- C8H16CuF6N4O4V (P2/c, No. 13): r2SCAN+rVV10 magnitude of the V quadrupole coupling constant 14.0 MHz, V NQR frequency ν_NQR (highest line) 2.99 MHz
- LaGd2Mg3Ir3 (Amm2, No. 38): r2SCAN magnitude of the Gd quadrupole coupling constant 156 MHz, Gd NQR frequency ν_NQR (highest line) 87.0 MHz
- K2CaCl6 (C2/m, No. 12): r2SCAN+rVV10 magnitude of the Ca quadrupole coupling constant 2.67 MHz, Ca NQR frequency ν_NQR (highest line) 0.540 MHz
- Mg2RuH4 (Cmcm): r2SCAN magnitude of the Ru quadrupole coupling constant 34.4 MHz, Ru NQR frequency ν_NQR (highest line) 9.36 MHz
- BaAuGe2 (Cmcm): r2SCAN magnitude of the Ge quadrupole coupling constant 22.9 MHz, Ge NQR frequency ν_NQR (highest line) 3.69 MHz
- CaGeS2 (Pmc21, No. 26): r2SCAN magnitude of the Ge quadrupole coupling constant 62.2 MHz, Ge NQR frequency ν_NQR (highest line) 10.4 MHz
- LaZn2Ga2 (I4/mmm, No. 139): r2SCAN magnitude of the Zn quadrupole coupling constant 1.86 MHz, Zn NQR frequency ν_NQR (highest line) 0.559 MHz, gallium electric field gradient (Vzz) -7.35 ×10²¹ V/m², (Vxx − Vyy)/Vzz at the Ga site 0.00, magnitude of the Ga quadrupole coupling constant 30.4 MHz, Ga NQR frequency ν_NQR (highest line) 15.2 MHz
- PdAl4Ge (I41/amd, No. 141): r2SCAN magnitude of the Al quadrupole coupling constant 10.3 MHz, Al NQR frequency ν_NQR (highest line) 2.89 MHz, germanium electric field gradient (Vzz) 0.00 ×10²¹ V/m²
- Na3VO3S (R3c, No. 161): r2SCAN magnitude of the V quadrupole coupling constant 6.13 MHz, V NQR frequency ν_NQR (highest line) 1.31 MHz, oxygen electric field gradient (Vzz) -1.46 ×10²¹ V/m², (Vxx − Vyy)/Vzz at the O site 0.78, magnitude of the O quadrupole coupling constant 0.902 MHz, O NQR frequency ν_NQR (highest line) 0.247 MHz
- Sr2Ca2P2O (I4/mmm, No. 139): r2SCAN magnitude of the Ca quadrupole coupling constant 5.86 MHz, Ca NQR frequency ν_NQR (highest line) 1.25 MHz, phosphorus electric field gradient (Vzz) -0.92 ×10²¹ V/m², (Vxx − Vyy)/Vzz at the P site 0.00, oxygen electric field gradient (Vzz) 2.63 ×10²¹ V/m², (Vxx − Vyy)/Vzz at the O site 0.00
- PrCrGe3 (P63/mmc, No. 194): r2SCAN magnitude of the Ge quadrupole coupling constant 9.75 MHz, Ge NQR frequency ν_NQR (highest line) 1.62 MHz
- Sr4Ru6O18F (I23, No. 197): r2SCAN magnitude of the Ru quadrupole coupling constant 48.1 MHz, Ru NQR frequency ν_NQR (highest line) 14.4 MHz, fluorine electric field gradient (Vzz) 0.00 ×10²¹ V/m²